Computed values

DFT (PBEsol) run on Ag2InSn [P3m1, #156], (0001) in-plane biaxial strain of +1.6% finished: strain normal to the (0001) plane = -1.630 %
DFT (PBEsol) run on ordered Ga0.5Al0.5N [P3m1, #156], (0001) in-plane biaxial strain of +3% finished: strain normal to the (0001) plane = -1.571 %
DFT (PBEsol) run on Li3Ni3AgO8 [R-3m, #166], (0001) in-plane biaxial strain of +1% finished: strain normal to the (0001) plane = -0.768 %
DFT (PBE) run on NaNdS2 [R-3m, #166], (0001) in-plane biaxial strain of -1% finished: strain normal to the (0001) plane = 0.797 %
DFT (PBEsol) run on Ge5Si [P3m1], +2% biaxial strain in the (0001) plane finished: strain normal to the (0001) plane = -0.866 %
DFT (PBEsol) run on Ca2NBr [R-3m, #166], (0001) in-plane biaxial strain of +0.75% finished: strain normal to the (0001) plane = -0.392 %
DFT (PBEsol) run on ordered InSb0.25As0.75 [P3m1, #156], (0001) in-plane biaxial strain of -0.8% finished: strain normal to the (0001) plane = 0.480 %
rev-vdW-DF2 run on ScGe2SbTe5 [P3m1], -3% biaxial strain in the (0001) plane finished: strain normal to the (0001) plane = 2.426 %
DFT (PBEsol) run on MoRh [R-3m, #166], (0001) in-plane biaxial strain of +1% finished: strain normal to the (0001) plane = -0.542 %
PBE+D3(BJ) run on ordered AlSe0.5S0.5 [P-6m2, #187], (0001) in-plane biaxial strain of +2.25% finished: strain normal to the (0001) plane = -1.251 %
r2SCAN+D3(BJ) run on ordered InTe0.5Se0.5 [P-6m2, #187], (0001) in-plane biaxial strain of +4.5% finished: strain normal to the (0001) plane = -3.419 %
r2SCAN meta-GGA run on Al4HfZrC5 [R3m, #160], (0001) in-plane biaxial strain of +1% finished: strain normal to the (0001) plane = -0.389 %